Calculated properties

Ag2CdZn3Ga2S8 in P1 by r²SCAN -> h⁺ polaron eff. mass 1.5 m_e
Cu2InGaS4 in I-4 by r²SCAN -> h⁺ polaron eff. mass 1.1 m_e
4H-ZnS in #186 by r²SCAN -> h⁺ polaron eff. mass 1.4 m_e
orthorhombic La3NSe3 in #62 by r2SCAN+rVV10 and r2SCAN -> h⁺ polaron eff. mass 1.2 m_e
triclinic As2Te3O11 in #2 by r2SCAN+rVV10 and r2SCAN -> h⁺ polaron eff. mass 7.1 m_e
tetragonal ordered CdSn0.5Si0.5As2 in #82 by r2SCAN+rVV10 and r2SCAN -> h⁺ polaron eff. mass 0.34 m_e
ErS2 in P21/c by r²SCAN -> h⁺ polaron eff. mass 0.47 m_e
tetragonal CuAl3As2Se2 in #115 by r²SCAN -> h⁺ polaron eff. mass 0.99 m_e
In2O(PO4) in P-1 by r²SCAN -> h⁺ polaron eff. mass 15 m_e
orthorhombic SrY2S4 in #62 by r²SCAN -> h⁺ polaron eff. mass 1.8 m_e
monoclinic Ba2SiSe2S2 in #11 by r2SCAN+rVV10 and r2SCAN -> h⁺ polaron eff. mass 3.7 m_e
tetragonal Ta2FePtSn2 in #122 by r²SCAN -> h⁺ polaron eff. mass 1.6 m_e
O1-NiO2 by r2SCAN+U+rVV10 and r2SCAN+U -> h⁺ polaron eff. mass 3.1 m_e
Zn2In2O5 in R3m by r²SCAN -> h⁺ polaron eff. mass 11 m_e
rhombohedral Ir2Se3 in #167 by r²SCAN -> h⁺ polaron eff. mass 0.43 m_e
monoclinic CuH10C10P2O2I in #5 by r2SCAN+rVV10 and r2SCAN -> h⁺ polaron eff. mass 2.4 m_e